{"formula": "α-cristobalite SiO2(101) with 4.9 single silanols per nm²", "case": "those unreacted O-H bonds that were held in place (4 per cell) around the step O-Ru(C5H5)* + H2O → O-Ru(OH)* + CpH (earlier: RuCp2 binds at O-H and loses Cp as CpH), 1.6 nm² cell", "xc": "finite-field PBEsol", "remark": "not checked against measurements; the product may have lower forms; each bond is taken as a local mode", "summed IR stretch intensity (after the step, E ⊥ surface) [km/mol]": 27}
{"formula": "otherwise hydrogen-terminated Si(110) surface", "case": "those unreacted Si-H bonds that were held in place (6 per cell) around the step GeCl4(g) → GeCl3* + Cl* (at two bonded surface atoms (bare Si and bare Si)), supercell cross-section 1.3 nm²", "xc": "finite-field PBEsol", "remark": "not checked against measurements; each bond is taken as a local mode", "total stretching-mode intensity IIR before the reaction step (surface-normal field) [km/mol]": 42}
{"formula": "β-Si3N4(0001) with surface densities of 6.0 nm⁻² for NH2 and 6.0 nm⁻² for NH", "case": "those unreacted N-H bonds that were held in place (18 per cell) around the step N-H* + Hf(OMe)4 → N-Hf(OMe)3* + MeOH, supercell cross-section 1.5 nm²", "xc": "finite-field PBEsol", "remark": "not checked against measurements; the product may have lower forms; each bond is taken as a local mode", "summed IR stretch intensity (after the step, E ⊥ surface) [km/mol]": 119}
{"formula": "fully passivated Ge(100)-2×1 with one OH on each dimer atom along one side of the row and one H on each along the other", "case": "those unreacted O-H bonds that were held in place (1 per cell) around the step O-H* + Hf(NEtMe)4 → O-Hf(NEtMe)3* + HNEtMe, supercell cross-section 1.3 nm²", "xc": "finite-field PBEsol", "remark": "not checked against measurements; each bond is taken as a local mode", "total stretching-mode intensity IIR before the reaction step (surface-normal field) [km/mol]": 14}
{"formula": "diamond(111), with one H on each top C atom", "case": "those unreacted C-H bonds that were held in place (12 per cell) around the step C-H* + SiMe3(NMe2) → C-SiMe3* + HNMe2, 0.9 nm² cell", "xc": "finite-field PBEsol", "remark": "not checked against measurements; the product may have lower forms; each bond is taken as a local mode", "summed IR stretch intensity (after the step, E ⊥ surface) [km/mol]": 119}
{"formula": "AlN(10-10) with OH and H coadsorbed one per site on all first-layer Al and N atoms respectively", "case": "those unreacted N-H bonds that were held in place (4 per cell) around the step O-H* + MoO2Cl2 → O-MoO2Cl* + HCl, supercell cross-section 0.9 nm²", "xc": "finite-field PBEsol", "remark": "not checked against measurements; each bond is taken as a local mode", "total stretching-mode intensity IIR before the reaction step (surface-normal field) [km/mol]": 82}
{"formula": "otherwise H-passivated (11-20) surface of 4H-SiC", "case": "those unreacted C-H bonds that were held in place (7 per cell) around the step SiH4(g) → SiH3* + H* (at two bonded surface atoms (bare Si and bare C)), supercell cross-section 1.1 nm²", "xc": "finite-field PBEsol", "remark": "not checked against measurements; each bond is taken as a local mode", "total stretching-mode intensity IIR before the reaction step (surface-normal field) [km/mol]": 1}